At the r²SCAN level, CoFe2Ni6Y3 [#166] shows a ΔEf of -0.25 eV per atom.